tetragonal FeNi5PdPt (P4/mmm, #123), Al substitutional on Ni (next to 4 Fe and 8 Ni), 1 out of 20; PET-OMat-S (machine-learned potential); substitution energy: -1.4 eV
rhombohedral Co2Mo2Ni3Si8 (R3m, #160), As substitutional on Si (site 6 of 8), 1 out of 24; vdW-DF3-opt2 (remark: doubtful: it includes the strain energy of another functional's geometry); substitution energy: 0.4 eV